Simulation summary

When Ag1 Cl6 Na2 Tl1 (R3) is calculated with HISS, the elastic stiffness constant C44 is 6.59 GPa, the ν_VRH is 0.380, the longitudinal acoustic velocity (polycrystalline average) is 3.124 km/s, the transverse elastic wave velocity in the polycrystal is 1.373 km/s and the elastic-constant Debye temperature T_D is 157.2 K.
We ran PBEsol on Mg1 Si1 Zn1 (F-43m) and found that its elastic stiffness constant C44 is 36.70 GPa, its ħω_p (directional average) is 3.902 eV, its mean ρ_0 × λ over crystal directions is 25.42 10⁻¹⁶ Ω m², its ν_VRH is 0.306, its longitudinal acoustic velocity (polycrystalline average) is 5.510 km/s and its transverse elastic wave velocity in the polycrystal is 2.914 km/s.
When Ga1 In1 Na2 S4 (I-4) is calculated with MACE-MPA-0 (machine-learned potential), the elastic stiffness constant C44 is 20.62 GPa, the ν_VRH is 0.336, the longitudinal acoustic velocity (polycrystalline average) is 4.115 km/s, the transverse elastic wave velocity in the polycrystal is 2.047 km/s and the elastic-constant Debye temperature T_D is 232.4 K.
We ran SevenNet-l3i5 (machine-learned potential) on Au6 Se6 Te1 (R-3m) (remark: doubtful: the cell is unstable against strain in DFT) and found that its elastic stiffness constant C44 is 15.53 GPa, its ν_VRH is 0.401, its longitudinal acoustic velocity (polycrystalline average) is 2.899 km/s, its transverse elastic wave velocity in the polycrystal is 1.178 km/s and its elastic-constant Debye temperature T_D is 136.8 K.